DFT results

crystal & functional & remark & work of separation [J m-2] \\
\hline
delafossite PtCoO2 (0001) on orthorhombic scandium aluminate (100) & r2SCAN+rVV10 & this method failed a lab check: work of separation & 3.25 \\